{"formula": "Mg9Ge5", "sg": "#176", "case": "(11-23) surface plane", "xc": "RPBE", "C adsorption energy (RPBE) [eV]": 2.78}
{"formula": "Zr3Hf4N8", "sg": "#12", "xc": "RPBE", "C adsorption energy (RPBE) [eV]": 3.09}